Simulation summary

compound  space group  functional  result
Na2HgBrCl3  Amm2  HSE06  calculated electronic band gap 3.12 eV
Al2PtPd  P4/mmm  TM  ΔH_f -0.87 eV atom⁻¹